DFT results

Calculations on cubic Cs2RbIrCl6 (Fm-3m) with HSE06 yield an E_form of -1.56 eV per atom.

Calculations on monoclinic Nb3VC2Si2 (Pm) with SevenNet-l3i5 (machine-learned potential) yield an E_form of -0.55 eV per atom.

With PBEsol+D3(BJ), we obtain for rhombohedral ordered Bi2S0.5Se1.5Te (R3m) (remark: doubtful: it includes the strain energy of another functional's geometry) an E_form of -0.30 eV per atom.

Calculations on orthorhombic IrPt2Al3 (Cmmm) with r²SCAN yield an E_form of -0.97 eV per atom.